ωB97M-V//r²SCAN+rVV10 run on HNEtMe adsorbed on Si(100)-(2×1), with one H on each dimer atom, coverage 0.85 × 10¹⁴ cm⁻², molecular state (remark: not checked against measurements) finished: adsorbate binding energy E_b (more negative = stronger binding) = -0.39 eV
rev-vdW-DF2//r²SCAN+rVV10 run on acetone adsorbed on bare Cu2O(111), coverage 0.81 × 10¹⁴ cm⁻², molecular state finished: adsorbate binding energy E_b (more negative = stronger binding) = -1.15 eV
vdW-DF2 run on WOCl4 adsorbed on Ru(0001) bearing a monolayer H overlayer in fcc hollows, coverage 0.99 × 10¹⁴ cm⁻², molecular state (remark: not checked against measurements) finished: adsorbate binding energy E_b (more negative = stronger binding) = -0.60 eV
rev-vdW-DF2//r²SCAN+rVV10 run on (3-dimethylaminopropyl)dimethylindium adsorbed on hydroxylated β-Ga2O3(010), with 5.8 terminal OH and 5.8 bridging OH per nm², coverage 0.73 per nm², intact (remark: not checked against measurements; partly dissociated, with a bond stretched by over 18%; a bond of the surface opens) finished: adsorbate binding energy E_b (more negative = stronger binding) = -1.38 eV
optB88-vdW//rev-vdW-DF2 run on CH3F on Rh(211) (remark: the same calculation in rev-vdW-DF2 missed its lab check) finished: adsorption energy ΔE_ads (exothermic negative) = -0.40 eV, formation energy E_f with respect to gaseous CH4, HF and H2 = 0.67 eV
RPBE//rev-vdW-DF2 run on H2O on Ir(111) (remark: the same calculation in rev-vdW-DF2 missed its lab check) finished: adsorption energy ΔE_ads (exothermic negative) = -0.08 eV
r²SCAN+rVV10 run on Hf(OEt)4 adsorbed on amorphous SiO2 with 4.1 Si-CH3 per nm², coverage 0.34 per nm², intact (remark: not checked against measurements; one small patch, and a learned potential made the glass; counts from the monomer, though the vapour can be largely dimers) finished: adsorbate binding energy E_b (more negative = stronger binding) = -0.95 eV
rev-vdW-DF2 run on adsorbed CH3CH(CH3)CH3 on Al/Sc-terminated Al3Sc(111) (remark: this method missed its lab check) finished: adsorption energy ΔE_ads (exothermic negative) = -0.44 eV, formation energy with CH4(g) and H2(g) as reference states = 1.46 eV
RPBE-D3//r²SCAN+rVV10 run on N,N'-dimethyl-2,4-pentanediimine (enamine) adsorbed on hydroxylated α-Al2O3(0001), with 15.3 bridging OH per nm², coverage 0.73 × 10¹⁴ cm⁻², molecular state (remark: not checked against measurements) finished: adsorbate binding energy E_b (more negative = stronger binding) = -1.06 eV
rev-vdW-DF2//r²SCAN+rVV10 run on atomic H adsorbed on bare tetragonal SrTiO3(001), TiO2-ended, coverage 0.83 per nm² (remark: not checked against measurements; a self-trapped state could be lower; the gap nearly closes, so it's sensitive to the cell and method; the real surface's reconstruction is left out) finished: adsorbate binding energy E_b (more negative = stronger binding) = -2.84 eV, ΔE_ads relative to ½ H2(g) = -0.41 eV
HSE06-D3//r²SCAN+rVV10 run on BuNH2 adsorbed on bare monoclinic WO3(001), coverage 0.92 × 10¹⁴ cm⁻², molecular state finished: adsorbate binding energy E_b (more negative = stronger binding) = -1.73 eV
ωB97M-V//r²SCAN+rVV10 run on Hf(MeCp)2Me(OMe) adsorbed on amorphous Si2N2O with 1.7 NH2, 3.4 OH and 3.4 NH per nm², coverage 0.85 × 10¹⁴ cm⁻², molecular state (remark: not checked against measurements; one small patch, and a learned potential made the glass; the surface is metastable, as it has a lower form) finished: adsorbate binding energy E_b (more negative = stronger binding) = -1.21 eV
RPBE-D3//r²SCAN+rVV10 run on hexafluorobutadiene adsorbed on hydroxylated monoclinic HfO2(-111), with 2.3 terminal OH, 2.3 bridging OH and 2.3 H2O per nm², coverage 0.76 per nm², intact (remark: not checked against measurements; at best metastable, as a reacted form is lower in r2SCAN+rVV10) finished: adsorbate binding energy E_b (more negative = stronger binding) = -0.38 eV
r²SCAN+rVV10 run on Pt(MeCp)Me3 adsorbed on Si0.5Ge0.5(100), with OH on each dimer's Si and H on its Ge, on alternate sides of the row, coverage 0.82 × 10¹⁴ cm⁻², molecular state (remark: not checked against measurements; one random arrangement of the alloy) finished: adsorbate binding energy E_b (more negative = stronger binding) = -0.78 eV
RPBE-D3//r²SCAN+rVV10 run on H2O adsorbed on 4H-SiC(0001), with one H on each top Si atom, coverage 1.02 per nm², intact (remark: not checked against measurements) finished: adsorbate binding energy E_b (more negative = stronger binding) = -0.11 eV
rev-vdW-DF2//r²SCAN+rVV10 run on SiH4 on unpassivated InAs(110), coverage 0.64 × 10¹⁴ cm⁻², molecular state (remark: the same calculation in r2SCAN+rVV10 missed its lab check) finished: adsorbate binding energy E_b (more negative = stronger binding) = -0.27 eV